Simulation summary

[HSE] beta-Ga2O3 (space group C2/m), Ca on Ga's site next to In on Ga's site, charge +1, spin 1, on the Ga site with 6 O at a mean 2.00 Å and the Ga site with 6 O at a mean 2.00 Å, about C1 symmetry, nucleus: O with 2 Ga at 1.91 to 2.08 Å and 1 Ca at 2.32 Å, with the most spin: ¹⁷O principal hyperfine coupling constant (smallest in magnitude) = 35.2 MHz, intermediate-magnitude principal value of the ¹⁷O hyperfine tensor = 36.6 MHz, ¹⁷O A-tensor eigenvalue of largest magnitude = -154 MHz, core spin-polarisation contribution to A_iso(¹⁷O) = 53.8 MHz
[harmonic transition-state theory on RPBE//rev-vdW-DF2] elementary step Mo(CH2CHCHCH2)3* → Mo(CH2CHCHCH2)2* + CH2CHCHCH2* on Mo(110) at an O precoverage of 11.4 nm⁻², 1.75 nm² cell (remark: the layer has a lower arrangement that the search missed; the barrier may be far too high, as the path may not begin at the reactant's lowest pose; the layer rearranges into a higher form than its reference, and a lower one may exist; any barrier to entering the layer is left out; only an estimate, as no saddle converged; may be too fast, as any rise to the separated fragments isn't counted): log10 of the reactive sticking probability at 300 °C, assuming no blocking by the layer = -20.5
[r²SCAN+rVV10] Si0.5Ge0.5(100)-(2×1):H (one H per dimer atom), etch step (*Ge)(*Si)(*SiH)GeF + HF(g) + H2O(g) → (*Ge)(*SiH)GeF2 + *SiH + H2O(g) (HF breaking the Ge-Si back bond, with H2O as the proton's relay), at the Ge that starts bonded to F at 1.77, Si at 2.40, Si at 2.47 and Ge at 2.44 Å, whose 2.40 Å bond breaks, 1.22 nm² cell (remark: this method missed its lab check on barriers; one random arrangement of the alloy): reaction barrier measured from the adsorbed initial state = 1.74 eV, E(TS) − E(separated reactants) = 0.66 eV, E(TS) − E(adsorbed products) = 1.29 eV
[HSE06 on r²SCAN+rVV10 geometries] Sr-substituted polar orthorhombic ZrO2 with Sr on 6.25% of cation sites and 3.12% of the O sites vacant to compensate it, (111) film at 0% biaxial strain, one quasi-random Zr30Sr2O62 cell, uniform polarization reversal with oxygen crossing the cation planes, through Pbcm: calculated energy band gap (at the transition state) = 4.84 eV
[PBEsol on rescaled r²SCAN geometries] tetragonal N5Ta4 (space group I4/m, no. 87), one F atom captured by the N monovacancy, the lowest of the inequivalent N sites, F next to 4 Ta and 12 N, including the vacancy's formation, F taken from HF with release of H2, removed N referred to the pure element (remark: not checked against measurements): solution energy E_sol excluding zero-point energy = 3.04 eV, solution energy E_sol with r²SCAN ZPE = 2.96 eV
[r²SCAN] Al-terminated θ-CuAl2(001)/O-terminated α-quartz SiO2(0001) coincidence interface with Ru on the Al site, substituting on the most open Al site, one solute atom per 1.08 nm², matched at 3:5 surface cells, rotated by 15°, SiO2 strained by 3.5% and -0.4% (remark: not checked against measurements; an idealized interface, with no sites tried inside the SiO2; the partner has distorted; a lower, rearranged form isn't counted; may depend strongly on the coverage): impurity segregation energy with respect to a substitutional lattice site in bulk CuAl2 (negative if bound) = 0.26 eV
[r²SCAN] rhombohedral AlLaO3, N_O–Si_Al, charge 0: q_Bader(O) averaged over 4 atoms 2.1 Å from the defect center = -1.56 e, Bader atomic charge at a single O site (distance to defect centre: 2.8 Å) = -1.55 e, q_Bader(La) averaged over 3 atoms 2.8 Å from the defect center = 2.12 e, Bader atomic charge at a single Al site (distance to defect centre: 2.8 Å) = 2.51 e, Bader atomic charge at a single La site (distance to defect centre: 2.9 Å) = 2.13 e, q_Bader(O) averaged over 2 atoms 3.4 Å from the defect center = -1.56 e
[transition-state theory on r²SCAN+rVV10 with PBEsol's prefactor] single Ni atom adsorbed on the Ti(0001) surface at a biaxial tensile strain of 3% (remark: not checked against measurements; the adatom is metastable, as it's lower once it enters or rearranges the surface): per-path rate constant for hopping in the lowest-barrier direction at 25 °C = 2e+10 s⁻¹, per-path rate constant for hopping in the lowest-barrier direction at 100 °C = 5.6e+10 s⁻¹
[TASK on r²SCAN geometries] Ge_Zn-doped Zn2SnO4 (P4122) at 3.12% Zn-site occupancy, 7.7×10²⁰ cm⁻³, periodic array of neutral dopants, site beside 6 O, at the undoped r2SCAN lattice, site symmetry 2, no spin-orbit coupling (remark: not checked against measurements; another form is close in energy, and other methods may prefer it): εF − εc for rigid undoped-host bands at matched electron concentration = 1.286 eV, DOS at the Fermi level in the rigid-band approximation (undoped host, same electron density) = 2.3e+21 per eV per cm³
[r²SCAN+rVV10] (101) surface of α-cristobalite SiO2 with 4.9 Q³ silanols/nm², band of the antisymmetric Si-C stretch of CH3 bonded to Si (mixed with the rock of CH3 bonded to Si; one mode per cell) at the reacting site before the step O-SiMe3* + InMe3 → O-InMe2* + SiMe4 (earlier: SiMe3(NMe2) binds at O-H and loses NMe2 as HNMe2), 1.6 nm² cell (remark: not checked against measurements; less sure, as it couples to atoms that were held): IR intensity per cell from the dynamic dipole normal to the surface = 0.1 km/mol
[HSE] rutile (O2Ti), F_O–F_O, charge +1, spin 1/2, about C1 symmetry, nucleus: F with 3 Ti at 2.12 to 2.14 Å, part of the defect, 6.78 Å from the atom with the most spin (remark: this charge is never the stable one; in a test radical the isotropic part was over 25% off the all-electron value): isotropic part of the fluorine-19 hyperfine coupling = -0.01 MHz, anisotropic ¹⁹F hyperfine constant b (A∥ = a + 2b) = 0.25 MHz
[binary-encounter-Bethe (BEB) theory on Hartree-Fock orbitals with an ωB97M-V threshold] gaseous SiMe2(SMe), name: (methanethiolato)dimethylsilicon (remark: this method missed its lab check): maximum total ionisation cross section by electron impact = 16.1 Å²
[r²SCAN] one helium atom introduced into the amorphous WN structure, in one cell, at the highest saddle of the easiest endless path, with nearby atoms W 1.90, W 2.03, N 2.11, N 2.17 Å away, without zero-point energy (remark: not checked against measurements; for H in metallic glasses such barriers are mostly above the measured ones; a learned potential made the glass): EP per atom, from He gas = 4.22 eV, activation barrier for diffusion = 3.36 eV
[RPBE//rev-vdW-DF2] BHF2* → BHF* + F* on Pt(111) (remark: not checked against measurements): ΔE_rxn (species adsorbed separately) = 1.61 eV
[r²SCAN-D4/SMD//B3LYP-D4] the aqueous oxidation of the Si-Ge bond of SiH2(GeH3)-GeH3 (a cluster model of SiGe) by HOCl, 3 further explicit waters, etchant at 1 mol/L, one-step oxidation (remark: this method missed its lab check; the change with temperature is unreliable; only the oxidant's O transfer was searched, and its Cl transfer may be much faster; ωB97M-V's barriers for Ge and SiGe are far above those from measured etch rates): log10 of the Eyring rate constant per bond (s⁻¹) at 80 °C and 1 M etchant = 1.4
[DD-PBE0 on HSE06 geometries] 4H-CSi, Si_C–O_i, 4H polytype, charge +1, spin 1/2, on the quasi-cubic site of C, about C1 symmetry, nucleus: Si with 1 O at 1.65 Å and 3 C at 1.85 to 1.86 Å, 2.79 Å from the atom with the most spin (remark: this charge is never the stable one): spin density integrated over the atom's Voronoi cell = 0.022 electrons